Calculated properties

When TiMoB4 (Pmmm) is calculated with MACE-MPA-0 (machine-learned potential), the Hill shear modulus is 233.3 GPa and the isotropic Young's modulus in the Voigt–Reuss–Hill (VRH) scheme is 552.6 GPa. We ran PBE+D3(BJ) on GaBNSb (P-6m2, hexagonal) and found that its Hill shear modulus is 36.08 GPa, its isotropic Young's modulus in the Voigt–Reuss–Hill (VRH) scheme is 91.27 GPa, its elastic modulus C11 is 300.4 GPa, its elastic modulus C12 is 127.8 GPa, its elastic modulus C13 is 9.09 GPa and its elastic modulus C33 is 28.67 GPa.